[PBE] Au10CdSn (space group C2), -0.75% biaxial strain in the (001) plane: average DOS within approximately ±0.4 eV of the Fermi level = 0.314 states/eV per atom, elastic strain energy = 1.160 meV/atom, mean in-plane stress (negative in compression) = -0.927 GPa
[PBE] LaAs2FeO6 (space group R3m): net magnetic moment μ = 0.50 μ_B/atom
[HSE06@PBE] WMo3O12 (space group Pm), +3% biaxial strain in the (001) plane: calculated lowest direct bandgap = 4.280 eV
[PBEsol] diarsenic trisulfide, two-dimensional (2D) nanosheet (remark: without LO-TO splitting): highest Γ-point phonon frequency = 399 cm⁻¹